According to PBE, RhAlLa$_2$S$_6$ (space group P2$_1$/c, #14) has a volume of 20.6 Å³/atom.
At the r²SCAN+U level, Pt$_2$FeAgO$_6$ (space group Cmmm, #65) shows a volume of 11.6 Å³/atom.
According to r²SCAN+rVV10, Tl$_2$OHCl (space group P2$_1$/m, #11) has a volume of 20.7 Å³/atom.
According to r2SCAN, CoUBN (space group P4/nmm, #129) has a volume of 11.3 Å³/atom.
According to r²SCAN+D4, NH$_3$S$_2$O$_6$ (space group P1, #1) (nonmagnetic calculation) has a volume of 11.1 Å³/atom.
At the r²SCANh level, ordered K$_{0.5}$Na$_{0.5}$NbO$_3$ (space group R3, #146) shows a volume of 13.9 Å³/atom.
According to r2SCAN, Co$_4$FeY (space group P6/mmm, #191) has a volume of 14.0 Å³/atom.
At the r2SCAN level, Eu$_2$CN$_2$F$_2$ (space group I4/mmm, #139) shows a volume of 14.9 Å³/atom.
According to PBE, NiFeP (space group P$\bar{6}$2m, #189) has a volume of 11.0 Å³/atom.
According to r2SCAN, TaOs3C (space group Pm-3m) has a volume of 13.3 Å³/atom.
At the r2SCAN level, GaRhPt$_2$ (space group I4/mmm, #139) (nonmagnetic calculation) shows a volume of 14.6 Å³/atom.
According to r2SCAN, SnLiTe$_2$ (space group R$\bar{3}$m, #166) has a volume of 27.7 Å³/atom.